ReB2-type RuB2 in P63/mmc by r²SCAN => magnetic moment 0.0 μB/atom
OsBe<sub>2</sub> in P6<sub>3</sub>/mmc by r²SCAN => magnetic moment 0.0 μB/atom
lithium tetrachloroiodate in P-1 by r²SCAN => electronic permittivity 3.92
Ca<sub>2</sub>MgBiH<sub>4</sub> in P4/mmm by GGA-PBE => formation energy -0.5 eV/atom